W₁₂RuMg₁₁O₄₈ in #3, non-spin-polarized by r²SCANh => theoretical band gap 1.87 eV